Calculated properties

Task: estimate the r2SCAN+rVV10 result for I on Se's site in As2Se3 (space group C2/m) (on the 4i site with 3 As neighbours at a mean 2.58 Å).
Answer: distance from the I atom to its nearest neighbour, As (charge +1) 2.87 Å, displacement of the I atom from the lattice site (charge +1) 0.28 Å, distance from the I atom to its nearest neighbour, As (charge -1) 2.90 Å and displacement of the I atom from the lattice site (charge -1) 0.32 Å